Q: What does RPBE on r2SCAN geometries give for W migration by the vacancy mechanism in HfB2 (P6/mmm) (on Hf's site, paired with a vacancy of Hf) (remark: the same calculation in r2SCAN missed its lab check; may not be converged with the cell's size; a lower path may be missing)?
A: The diffusion activation energy at constant vacancy concentration is 6.14 eV.

Q: What does optB86b-vdW on r2SCAN geometries give for Ti diffusion via vacancies in niobium disilicide (P6_222, no. 180) (substitutional on the Nb site, paired with V_Nb) (remark: the same calculation in r2SCAN missed its lab check; an upper bound)?
A: The diffusion activation energy at constant vacancy concentration is 4.55 eV.

Task: estimate the RPBE on r2SCAN geometries result for Ga diffusion via vacancies in tantalum nitride (P-62m, no. 189) (substitutional on the Ta site, paired with V_Ta) (remark: the same calculation in r2SCAN missed its lab check; may not be converged with the cell's size).
Answer: diffusion activation energy at constant vacancy concentration 4.32 eV

Q: What does r2SCAN give for Sn diffusion via vacancies in Ti2CN (I4_1/amd, no. 141) (atomically ordered alloy, impurity substituting for titanium and paired with a vacant titanium site) (remark: this method missed its lab check)?
A: The diffusion activation energy at constant vacancy concentration is 4.05 eV.

Q: What does RPBE on r2SCAN geometries give for Fe diffusion via vacancies in hafnium nitride (Fm-3m, no. 225) (substitutional on the Hf site, paired with V_Hf) (remark: the same calculation in r2SCAN missed its lab check)?
A: The diffusion activation energy at constant vacancy concentration is 2.82 eV.

Q: What does optB86b-vdW on r2SCAN geometries give for Cr diffusion via vacancies in iridium oxide (P4_2/mnm, no. 136) (substitutional on the Ir site, paired with V_Ir) (remark: the same calculation in r2SCAN missed its lab check)?
A: The diffusion activation energy at constant vacancy concentration is 4.22 eV.

Task: estimate the optB86b-vdW on r2SCAN geometries result for Al migration by the vacancy mechanism in HfC (Fm-3m) (on Hf's site, paired with a vacancy of Hf) (remark: the same calculation in r2SCAN missed its lab check; a lower path may be missing).
Answer: diffusion activation energy at constant vacancy concentration 3.64 eV

Q: What does RPBE on r2SCAN geometries give for Ru diffusion via vacancies in titanium disilicide (Cmcm, no. 63) (on the Ti site, paired with a V_Ti, axes a < c < b) (remark: the same calculation in r2SCAN missed its lab check; an upper bound)?
A: The diffusion activation energy at constant vacancy concentration is 3.91 eV.

Task: estimate the RPBE on r2SCAN geometries result for Ta diffusion via vacancies in niobium carbide (Fm-3m, no. 225) (substitutional on the Nb site, paired with V_Nb) (remark: the same calculation in r2SCAN missed its lab check; the ideal crystal is unstable in this method).
Answer: diffusion activation energy at constant vacancy concentration 5.02 eV

Task: estimate the RPBE on r2SCAN geometries result for La diffusion via vacancies in tantalum hemicarbide (P-3m1, no. 164) (substitutional on the Ta site, paired with V_Ta) (remark: the same calculation in r2SCAN missed its lab check).
Answer: diffusion activation energy at constant vacancy concentration 2.08 eV

Q: What does RPBE on r2SCAN geometries give for Cu migration by the vacancy mechanism in IrSi (Pnma) (on Si's site, paired with a vacancy of Si, axes b < a < c) (remark: the same calculation in r2SCAN missed its lab check)?
A: The diffusion activation energy at constant vacancy concentration is 0.39 eV.

Q: What does optB86b-vdW on r2SCAN geometries give for Pt diffusion via vacancies in Ni2Al3 (P-3m1, no. 164) (substitutional on the Al site, paired with V_Al) (remark: the same calculation in r2SCAN missed its lab check; an upper bound)?
A: The diffusion activation energy at constant vacancy concentration is 0.89 eV.

Q: What does PBEsol on r2SCAN geometries give for Fe diffusion via vacancies in trimolybdenum silicide (Pm-3n, no. 223) (substitutional on the Mo site, paired with V_Mo) (remark: the same calculation in r2SCAN missed its lab check; an upper bound)?
A: The diffusion activation energy at constant vacancy concentration is 2.12 eV.

Q: What does optB86b-vdW on r2SCAN geometries give for Os diffusion via vacancies in ScAl (Pm-3m, no. 221) (substitutional on the Al site, paired with V_Al) (remark: the same calculation in r2SCAN missed its lab check)?
A: The diffusion activation energy at constant vacancy concentration is 2.73 eV.

Task: estimate the r2SCAN result for Fe diffusion via vacancies in titanium silicon carbide (P6_3/mmc, no. 194) (substitutional on the Si site, paired with V_Si) (remark: this method missed its lab check; a lower path may be missing).
Answer: diffusion activation energy at constant vacancy concentration 0.79 eV

Task: estimate the r2SCAN result for Si diffusion via vacancies in niobium trialuminide (I4/mmm, no. 139) (substitutional on the Al site, paired with V_Al) (remark: this method missed its lab check).
Answer: diffusion activation energy at constant vacancy concentration 0.93 eV